Computed values

- Ag3In(001) surface (Pmmn), 10.2 Å thick film: TM near-Fermi-level density of states (DOS, window half-width ≈ 0.2 eV) 0.303 states/eV per atom
- Ta2Si (ditantalum silicide) (I4/mcm), Ir dopant on a Ta site, 1/16 substitution: r2SCAN+SOC near-Fermi-level density of states (DOS, window half-width ≈ 0.4 eV) 0.506 states/eV per atom
- GeHfY (P4/nmm), neutral Hf monovacancy, periodic cell with 24 atoms: DFT (r2SCAN) avg. 1NN radial relaxation around the defect (+ outward, − inward) -0.091 Å, largest atomic shift in the host crystal 0.250 Å
- AsRhZr(010) surface (Pnma), 7.8 Å thick film: DFT (PBEsol) E_surf 2.19 J/m^2
- As2CuDy(100) surface (P4/nmm), 3.9 Å thick film: DFT (PBEsol) (remark: doubtful) near-Fermi-level density of states (DOS, window half-width ≈ 0.2 eV) 2.192 states/eV per atom
- MoCrC2 (P-3m1), neutral C-on-Cr antisite (site 2 of 2), 32-atom cell, from the pure elements: hybrid DFT (HSE06) (remark: doubtful: it includes the strain energy of another functional's geometry) energy of formation 5.33 eV
- Cu6InZn6 (C2/m), neutral In-on-Cu antisite (site 2 of 2), 26-atom cell, chemical potentials of the pure elements: DFT (r2SCAN) (remark: doubtful) energy of formation 1.33 eV
- Fe4Mn (R-3m): WC magnetic moment per atom 1.87 μ_B/atom